With r2SCAN+rVV10, we obtain for a neutral vacant Te site in Li₆GeTe (space group I4₁/amd) a change in total supercell magnetisation on introducing a vacancy of 0.00 Bohr magnetons.
With r2SCAN+rVV10, we obtain for In₂SiSe₃ (space group P-1) a ΔEf of -0.43 eV per atom.
Calculations on K2PtTe3 (space group C2/m) with r2SCAN+rVV10 yield a ΔEf of -0.68 eV per atom.
Calculations on Co₃₂IrB₃₁ (space group Cm) with r²SCAN (remark: the magnetic order is undecided) yield a magnetic moment of 0.01 μ_B/atom.
With r²SCAN, we obtain for the ScTiN (021) surface (space group Cmmm) a γ_surf of 1.83 J/m^2.
With r2SCAN+rVV10, we obtain for antifluorite dirubidium oxide a ΔEf of -1.12 eV per atom. In the lab, it shows a formation enthalpy of -330 kJ/mol (antifluorite, 298 K).
With r2SCAN+rVV10, we obtain for Sr₂₃MoSi₇PO₈ (space group Pm) a magnetic moment of 0.00 μ_B/atom.
With r2SCAN+rVV10, we obtain for Mg₆ZnAlSbTe₇ (space group Pmn2₁) a modulus of rigidity of 15 GPa and a Young's modulus of 40 GPa.
Calculations on Nb₆AlPb (space group P4/nmm) with r²SCAN yield an atomic volume of 19.2 Å³ per atom.
Calculations on calcium peroxide (CaO₂) (space group C2/c) with r2SCAN+rVV10 yield an atomic volume of 12.2 Å³ per atom.
With r²SCAN, we obtain for the Zr₃Te₄ (10-10) surface (space group P6₃/m) (slab: large) a r²SCAN ΔE_ads(H) of -1.37 eV.
With r²SCAN, we obtain for BeP2 (space group C2/c) a ΔEf of -0.40 eV per atom.
With r2SCAN+rVV10, we obtain for BaHgTe (space group P4/nmm) a ρ of 6.99 g cm⁻³ and an energy of cohesion of 3.10 eV per atom.
Calculations on Cs₂PtTe₂ (space group Cmmm) with r2SCAN+rVV10 yield an atomic volume of 37.6 Å³ per atom.
Calculations on Sc3V15C13 (space group P2/m) with r²SCAN yield a magnetic moment of 0.00 μ_B/atom.
With r2SCAN+rVV10, we obtain for a (11-21) slab of bismuth diselenide (BiSe₂) (space group P-3m1) a γ_surf of 0.21 J/m^2.
With r²SCAN, we obtain for Ru₄GaAl₄Ge (space group Amm2) a bulk modulus B of 197 GPa.
Calculations on NaBa₂CoN₃ (space group P2₁/m) with r²SCAN yield a modulus of rigidity of 13 GPa and a Young's modulus of 35 GPa.
Calculations on the (112) surface of LaNbO4 (space group I41/a) with r²SCAN yield a γ_surf of 1.01 J/m^2.
Calculations on a neutral vacant N site in TiSnB₂O₃N₂ (space group P312) (N-rich conditions) with r²SCAN yield a defect formation enthalpy ΔHf of 8.10 eV.
With r2SCAN+rVV10, we obtain for Na2ZrSnS4 (space group P2/c) a magnetic moment of 0.00 μ_B/atom.
With r2SCAN+U, we obtain for NaFeAs₂O₇ (space group P2₁/c) a ρ of 3.99 g cm⁻³ and an energy above the convex hull of competing phases of -9 meV atom⁻¹.
Calculations on Ti₈Pt₈GaGe₄Si₃ (space group I-4m2) with a learned potential, on a structure that the potential relaxed and DFT didn't yield an equilibrium volume V0 from ML force field relaxation only (no DFT relaxation) of 17.08 Å³ per atom, a MLFF formation energy E_form of the MLFF-optimised structure without DFT re-optimisation of -0.870 eV per atom and an energy relative to competing phases from a machine-learning potential, on a geometry optimized with the potential but not with DFT of 43 meV atom⁻¹.
With r2SCAN+U+rVV10, we obtain for NaNi₂AlO₆ (space group C2/m) a ρ of 3.95 g cm⁻³ and an energy above the convex hull of competing phases of 23 meV atom⁻¹.
Calculations on FeTaW₆Se₁₆ (space group Amm2) with r2SCAN+rVV10 yield a calculated E_gap of 0.00 eV.
With r2SCAN+rVV10, we obtain for the (0001) surface of RbLa4InTe4 (space group P-3m1) a γ_surf of 0.18 J/m^2.
Calculations on Ag₄Be₈Si₃O₁₆ (space group P-3m1) with HSE yield a calculated E_gap of 3.11 eV.
Calculations on Cu₁₆Al₁₆GeTe₁₅S₁₆ (space group P1) with B3LYP yield a calculated band gap including spin-orbit coupling of 1.51 eV, a ρ of 4.30 g cm⁻³ and an energy above the convex hull of competing phases of 67 meV atom⁻¹.
With r²SCAN, we obtain for CaSc₃Rh₈Ga₄ (space group Pm-3m) a modulus of rigidity of 76 GPa and a Young's modulus of 197 GPa.
Calculations on Cu₂MnGeSe₄ (space group Pmn2₁) with HSE yield a ΔEf of -0.54 eV per atom.
With r2SCAN+rVV10, we obtain for BaTiNb₂Ge₂Sb₂ (space group Fmmm) a modulus of rigidity of 39 GPa and a Young's modulus of 97 GPa.
With r²SCAN, we obtain for the Ta₂Fe₃Ge₂ (01-18) surface (space group R3m) (spin-unpolarized) (remark: may be polar) a γ_surf of 2.61 J/m^2.